Computed values

When hexagonal O8 W3 Zn2 (space group P6_3mc) (gap: G0W0, wavelength: 633, pitch: 285, height: 316) is calculated with r²SCAN with the gap of G0W0@r²SCAN, with independent particles, the Re(ñ) of the film at 633 nm is 2.52 and the extinction coefficient k of the film at 633 nm is 0.00.
We ran r²SCAN, with independent particles on triclinic Bi7 O24 Ti6 Y1 (space group P1) (gap: own, wavelength: 633, pitch: 285, height: 316) and found that its Re(ñ) of the film at 633 nm is 2.61 and its extinction coefficient k of the film at 633 nm is 0.00.